Computed values

r²SCAN+U predicts that BaZnMn2F8 (space group P2/m) has an effective mass of electrons at an angle of 7° to the normal of the ab plane of 0.51 mₑ, an electron effective mass along the b axis of 0.53 mₑ and an effective electron mass at 7° to the a direction of 0.57 mₑ.

DFT-r2SCAN predicts that rhombohedral Cs2Tl3AgF12 (space group R-3m) has a m_e* in the ab plane of 0.62 mₑ and an electron effective mass along c of 0.72 mₑ.

r²SCAN+rVV10 predicts that orthorhombic Cs2Mn3Se4 (space group Ibam) has a m_e* along a of 1.9 mₑ, an electron effective mass along the b axis of 5.1 mₑ and an electron effective mass along c of 7.2 mₑ.

r²SCAN+U gives monoclinic CaVP4O12 (space group C2/c) an effective electron mass at 18° to the a* axis of 0.51 mₑ, an electron effective mass along the b axis of 0.53 mₑ and an effective mass of electrons at an angle of 18° to the crystallographic c axis of 0.59 mₑ.

r²SCAN+rVV10 predicts that C2H3CuN4 (space group P21/c) has a m_e* along a of 0.92 mₑ, an electron effective mass along the b axis of 1.5 mₑ and an effective mass of electrons along the ab-plane normal of 5.2 mₑ.

r²SCAN+rVV10 predicts that tetragonal Li2InGaTe4 (space group I-4) has a m_e* in the ab plane of 0.53 mₑ and an electron effective mass along c of 0.89 mₑ.

DFT-r2SCAN predicts that γ-TaON has an electron effective mass along the b axis of 0.63 mₑ, an effective mass of electrons at an angle of 21° to the normal of the ab plane of 1.4 mₑ and an effective electron mass at 21° to the a direction of 5.4 mₑ.

r²SCAN+rVV10 gives ZnTe (space group P63mc) a m_e* in the ab plane of 0.13 mₑ and an electron effective mass along c of 0.12 mₑ. In experiments on ZnTe (F-43m), the electron mass is 0.12 m_e (weighted average over directions) and the electron mass is 0.12 m_e (average weighted mass).

DFT-r2SCAN predicts that monoclinic NaB3SeO7 (space group P21/c) has an electron effective mass m_e* at 9° to [101] of 6.1 mₑ and an electron effective mass m_e* at 26° to [10−1] of 12 mₑ.

DFT-r2SCAN predicts that CaAgW2O8 (space group P-1) has an effective mass of electrons at an angle of 12° to the crystallographic c axis of 1.3 mₑ, an electron effective mass m_e* at 9° to [1−10] of 10 mₑ and an electron effective mass m_e* at 24° to [110] of 16 mₑ.

r²SCAN+U gives monoclinic ScV2O6 (space group Cm) an electron effective mass along the b axis of 4.8 mₑ, an effective electron mass at 4° to the a direction of 13 mₑ and an effective mass of electrons at an angle of 4° to the normal of the ab plane of 42 mₑ.

r²SCAN+rVV10 predicts that C7H12ClO6P (space group P-1) has an effective electron mass at 6° to the a direction of 5.2 mₑ, an electron effective mass at 13° from the normal to the ac plane of 16 mₑ and an effective mass of electrons at an angle of 5° to the normal of the ab plane of 42 mₑ.

r²SCAN+U predicts that orthorhombic Tl2FeSnF6 (space group Pmmn) has an electron effective mass along the b axis of 0.62 mₑ, a m_e* along a of 0.62 mₑ and an electron effective mass along c of 3.9 mₑ.

r²SCAN+rVV10 gives C12H28Br12Cu6N4Pb (space group R-3) a m_e* in the ab plane of 1.5 mₑ and an electron effective mass along c of 0.88 mₑ.

r²SCAN+rVV10 gives C14H32CaN10O16 (space group P-1) an electron effective mass along the b axis of 2.7 mₑ.

r²SCAN+rVV10 gives monoclinic CsAgSrCl4 (space group P21/m) an effective electron mass at 2° to the a* axis of 0.49 mₑ and an effective electron mass m*_e (⊥ to that direction) of 0.46 mₑ.